Calculated properties

Calculations on a surface Ga atom (bonded to 3 N, and to N of the adsorbate; 0.1 Å above the adsorbate-free surface's top heavy atom) beside the adsorbed product of the step SiMe3(NMe2) → SiMe3* + NMe2* on bare, unpassivated (10-10) GaN (coverage 1.01 per nm²) with HSE06 ΔSCF on r²SCAN+rVV10 geometries (remark: its lab check passed, but had no case like this; its calibration, in a metal, may not carry over; the product may have lower forms) yield a core-level Ga 2p3/2 binding energy (from the vacuum level of the adsorbate-free surface, calibrated to one measured line) of 1121.72 eV.
With r²SCAN ΔSCF on r²SCAN+rVV10 geometries, we obtain for a surface Ga atom (bonded to 4 O, and to F of the adsorbate; 1.9 Å below the adsorbate-free surface's top heavy atom) beside reacted CF2 (split into CF (on Ga and O) and F (on Ga and Zn)) on clean amorphous InGaZnO4 surface (coverage 0.86 per nm²) (remark: its lab check passed, but had no case like this; one small patch, and a learned potential made the glass; its calibration, in a metal, may not carry over; other products may be lower) a core-level Ga 2p3/2 binding energy (from the vacuum level of the adsorbate-free surface, calibrated to one measured line) of 1123.76 eV.